According to r²SCAN, hexagonal ditungsten nitride (space group P63/mmc, no. 194) (+1.6% biaxial strain in the (0001) plane, other dimensions held) (remark: without LO-TO splitting) has a maximum zone-center phonon frequency (no LO-TO splitting) of 541 cm-1.
According to PBEsol, tetragonal Ga4AsBi3 (space group I-42m, no. 121) (on the lattice of Ga4AsSb3) (remark: without LO-TO splitting) has a maximum zone-center phonon frequency (no LO-TO splitting) of 258 cm-1.
At the r²SCAN level, hexagonal intermetallic Ta4Ti3 (space group P6/mmm, no. 191) (remark: without LO-TO splitting) shows a maximum zone-center phonon frequency (no LO-TO splitting) of 361 cm-1.
According to PBEsol, tetragonal Na2RbSbO4 (space group I-42m, no. 121) (+2% biaxial strain in the (001) plane) (remark: without LO-TO splitting) has a maximum zone-center phonon frequency (no LO-TO splitting) of 699 cm-1.